First-principles data

amorphous InGaZnO4 (cooled at 3 K/ps), O atom (of a hydroxyl; neighbours Ga at 1.86 Å (which has 4 O), Zn at 1.95 Å (2 O); H at 0.993 Å; 0.99 Å from the defect) at interstitial H (charge -1; as a hydroxyl; nearest metals Ga at 2.4 Å, Zn at 2.5 Å, Ga at 2.5 Å, Zn at 2.7 Å and Zn at 2.8 Å)
functional: LAK on r2SCAN geometries
remark: such values missed their lab check; a learned potential made the glass; it may ionize in a larger cell; metals trap two of the electrons, and in HSE06 such forms are almost never as stable as charge +1; includes a lasting rearrangement of the glass; the sign means little, as η is near 1
¹⁷O QCC (C_Q): -5.94 MHz
EFG asymmetry parameter η: 0.88